First-principles data

LaMn2Rh3 (P6/mmm) / DFT (r2SCAN) / resistivity × MFP, worst axis 22.3 ×10⁻¹⁶ Ω m²
RhYSi3 (I4mm) / DFT (r2SCAN) / mean net atomic charge of Y from Bader analysis 1.75 e / mean net atomic charge of Rh from Bader analysis -1.78 e / mean net atomic charge of Si from Bader analysis 0.01 e
InN (F-43m) / HSE06 + spin-orbit coupling / average electron effective mass 0.06 m_0 [experimental value: electron mass 0.04 m_e (zincblende)]
Ga2Pd8Ge (Immm) / DFT (r2SCAN) / electric field gradient V_zz at Ga -1.13 ×10²¹ V/m² / asymmetry parameter of the electric field gradient at Ga 0.14 / unsigned quadrupole coupling constant (QCC) of Ga 4.67 MHz / Ga NQR frequency ν_NQR (highest line) 2.34 MHz / electric field gradient V_zz at Ge 2.71 ×10²¹ V/m² / asymmetry parameter of the electric field gradient at Ge 0.21
PdAl (R-3) / DFT (r2SCAN) / elastic stiffness constant C15 -5.9 GPa
Cr7P6O24 (P-1) / r²SCAN+U / elastic stiffness constant C45 -4.8 GPa / elastic stiffness constant C46 -8.9 GPa / elastic stiffness constant C56 6.0 GPa
NiCo2W (I4/mmm) / r²SCAN + spin-orbit coupling / local orbital moment on Co for spin quantisation along the c axis 0.081 μB / Co orbital moment for magnetization along the a axis 0.075 μB
CrBe2TlF8 (R-3) / r²SCAN+U / effective electron mass in the c direction 26 m_0
TaHf2ScC4 (P2/m) / DFT (r2SCAN) / density of states at the Fermi level with spin-orbit coupling 0.13 per eV per atom / atomization energy per atom with SOC 7.69 eV atom⁻¹
Pt3Sc5 (P4/ncc) / DFT (r2SCAN) / atomization energy per atom with SOC 5.52 eV atom⁻¹
Zr6BBi2 (P-62m) / DFT (r2SCAN) / unsigned quadrupole coupling constant (QCC) of Bi 17.6 MHz / Bi NQR frequency ν_NQR (highest line) 2.93 MHz
VW3(PO4)6 (P1) / r²SCAN+U / electron mass 4° off the [101] direction 3.4 m_0 / electron mass 9° off the [10−1] direction 5.4 m_0 / electron effective mass at 9° from the normal to the ac plane 27 m_0
SnCrSe2 (P21/m) / r²SCAN+rVV10 / DOS(E_F) 0.33 per eV per atom
ordered Ba0.5Ca0.5SO4 (P-3m1) / DFT (r2SCAN) / elastic stiffness constant C11 100 GPa / elastic stiffness constant C12 48.6 GPa / elastic stiffness constant C13 37.6 GPa / elastic stiffness constant C33 80.0 GPa / elastic stiffness constant C44 33.8 GPa / elastic stiffness constant C14 13.4 GPa
In5RuSc (P4/mmm) / DFT (r2SCAN) / electric field gradient V_zz at Sc -0.81 ×10²¹ V/m² / asymmetry parameter of the electric field gradient at Sc 0.00 / unsigned quadrupole coupling constant (QCC) of Sc 4.30 MHz / Sc NQR frequency ν_NQR (highest line) 0.922 MHz / electric field gradient V_zz at Ru 1.98 ×10²¹ V/m² / asymmetry parameter of the electric field gradient at Ru 0.00
Sn2AgPdSr (I-4m2) / DFT (r2SCAN) / volume per atom 25 Å³/atom